Calculated properties

Calculations on YMg4Pd15 (space group P4/mmm) with r2SCAN yield a states at the Fermi level of 0.86 per eV per atom.

Calculations on Hf3ZrCN3 (space group Pm-3m, cubic) with r2SCAN yield a states at the Fermi level of 0.27 per eV per atom.